| Crystal | System | Functional | R_As–H [Å] | R_As–Br [Å] | Br–As–H angle [deg] |
|---|---|---|---|---|---|
| gaseous AsHBr | name: bromohydridoarsenic | ωB97X-D3(BJ) | 1.522 | 2.307 | 94 |
| gaseous AsHBr⁻ | singlet, anion of: bromohydridoarsenic | ωB97X-D3(BJ) | 1.530 | 2.446 | 92 |